First-principles data

formula, space group, case, method, remark, work function [eV]
Pt2PdGe4, R-3m, "(11-20) surface, 4.0 Å film", AM05, -, 4.44
La₂H₅(110) surface, #141, 5.8 Å film, HISS, -, 2.04
VW₄Si₃(101) surface, #140, 10.7 Å film, hybrid DFT (HSE06), -, 4.50
U₂Ni₂Sn(100) surface, #127, 10.0 Å film, BEEF-vdW, doubtful, 3.67
Pt3Zn2, P4/mmm, "(110) surface, 4.0 Å film", DFT (PBEsol), -, 5.26
RuIr₂Si₂(101̄1) surface, #164, 11.4 Å film, r²SCAN+SOC, -, 4.86
TiBi₂(010) surface, #70, 7.6 Å film, HISS, -, 4.27
La₃GaSi(100) surface, #11, 13.7 Å film, HSEsol, -, 4.20
ordered CrTeBr₀.₅I₀.₅, -, "Ti incorporated on the Cr sublattice (next to 2 Br and 4 Te) in a sheet, 1 in 12", DFT (r2SCAN), doubtful, 5.48
Ti₂Ru(001) surface, #63, 11.0 Å film, HISS, -, 4.72
Ti₂NbAl₅(100) surface, #139, 3.9 Å film, DFT (r2SCAN), -, 4.25
ordered Ta₀.₅Nb₀.₅W₀.₅Mo₀.₅, -, "(110) thin film, about 9 Å thick, with Cu for the outermost Mo", hybrid DFT (HSE06), -, 4.43
MgY₂Sc, -, "(110) thin film, about 7 Å thick, with Cd for the outermost Mg", DFT (LDA), -, 3.22
BaIrNiCu, R3m, "(11-20) surface, 8.4 Å film", optB86b-vdW, -, 3.64
SrPd2Si2, I4/mmm, "(100) surface, 10.7 Å film", hybrid DFT (HSE06), -, 3.74
Y₅AuTe₄(001) surface, #87, 9.1 Å film, rMS-RPBEl, -, 2.99
Zr₄N₅(100) surface, #87, 10.8 Å film, MS0, -, 2.19
HfNiAuAl(101̄0) surface, #164, 11.0 Å film, r²SCAN+rVV10, -, 4.00
Mo2N3, Cm, "(010) surface, 8.5 Å film", optB88-vdW, -, 4.51
Sc₆MnAs₂(101̄0) surface, #189, 12.5 Å film, DFT (r2SCAN), -, 2.97
ZrTi4Ir, C2/m, "(010) surface, 4.5 Å film", HSE12, -, 4.21
UMoC₂(001) surface, #62, 11.0 Å film, r²SCAN+SOC, -, 4.81
SrMg2Zn2, I4/mmm, "(100) surface, 6.6 Å film", DFT (r2SCAN), -, 3.21
BaPt₄Si₄, -, "(100) thin film, about 13 Å thick (on the ordered crystal's own axes), with Ir for the outermost Pt", hybrid DFT (HSE06), doubtful, 4.07